orthorhombic TlHo2(AsO4)3 (space group Fddd) was studied in r2SCAN+rVV10, where its K_0 equals 145 GPa. rhombohedral CdInO2 (space group R-3m) was studied in r²SCAN, where its ρ_calc equals 7.62 g/cm³, its energy above the convex hull of competing phases equals 266 meV/atom, its cohesive energy E_c equals 3.51 eV per atom and its D(E_F) equals 0.18 per eV per atom.